Calculated properties

## GeS, sheet, +0.75% uniaxial strain along a shortest lattice vector
DFT-PBE results
electron affinity: 3.3 eV